DFT results

DD-r2SCANH with spin-orbit coupling run on MgGa2GeN4 (I-42m) finished: calculated energy band gap = 4.0 eV
r2SCAN run on Si20BC18N (Pmm2) finished: heat of formation = -0.3 eV/atom
r2SCAN, with a whole hole run on Ca4(O2)F6 (P6_3/mmc), element: O, hole: whole finished: O K-edge E_0 (first inflection, FCH) = 531.5 eV, photon energy of the first O K-edge NEXAFS peak (FCH) = 531.8 eV, full-core-hole (FCH) O 1s photoabsorption cross section at the lowest-energy peak = 4.239 Mb, O K-edge XANES main peak position with a full core hole = 531.8 eV
r2SCAN+rVV10 run on IrBe2 (Fddd) finished: heat of formation = -0.5 eV/atom
HSE06 run on Zr4TaN7 (C2/m) finished: high-frequency dielectric constant = 10.44, min ω_opt(Γ) = -124 cm-1, frequency of the highest optical mode at the Γ point (LO–TO splitting included) = 787 cm-1
linear response in r2SCAN run on Ni2GaGe (Fm-3m), spin-orbit: if heavy finished: λ_ep = 0.80
Meep, on r2SCAN run on TiTaPt4Zn2 (P4/mmm) finished: contrast for dense lines and spaces on the mask = 94.1 %, mask-induced best-focus difference between two pitches = 7.5 nm
r2SCAN run on BaSbF (P2_1/m) finished: ρ = 5.25 g/cm3, atomisation energy per atom = 4.30 eV/atom, DOS(E_F) = 0.083 per eV per atom
r2SCAN run on AlCrP2O2N4 (Cm) finished: ρ = 4.18 g/cm3, energy above the lowest-energy combination of other phases = 0 meV atom⁻¹, atomisation energy per atom = 5.25 eV/atom
r2SCAN+rVV10 run on CsTlIn2Te4 (C2/c) finished: magnetization M = 0.0 μB/atom
r2SCAN+rVV10 run on K3BaHf2W2O12 (P-4m2), (110) surface finished: surface formation energy = 1.3 J m-2
r2SCAN run on alumina (Cmc2_1) finished: modulus of rigidity = 48 GPa, Young's modulus = 123 GPa [lab value: Al2O3 (R-3c): shear modulus 163 GPa (ceramic, pore-free); Al2O3 (α, R-3c): Young's modulus 380 GPa]
r2SCAN+rVV10 run on Cu2BeGeTe4 (I-4) finished: κ_L along the highest-κ direction at 300 K (r2SCAN, BTE) = 12.92 W/mK
r2SCAN run on BeB2S4 (I-4) finished: bulk modulus = 97 GPa
phonons alone in r2SCAN, at 300 K run on MoRu3Si4 (R3), spin-orbit: if heavy finished: phonon-limited electrical resistivity at 300 K = 109.55 micro-ohm cm, electron λ_mfp(300 K) = 1.9 nm
r2SCANh run on T2-MgAl2C2 finished: heat of formation = -0.2 eV/atom